{"formula": "V_O with added N near the a-HfO2/a-In2O3 interface", "case": "1.3 Å deep in a-In2O3, measured from interface 1", "xc": "HISS", "remark": "one site in one model; one charge is only metastable; the glass itself may hold the carrier; includes a wider rearrangement of the stack; an unsure charge correction; the same calculation in HSE06 missed its lab check", "transition level above valence band of amorphous In2O3 (+3/+2) [eV]": 3.58, "transition level above valence band of amorphous In2O3 (+3/-1) [eV]": 3.06}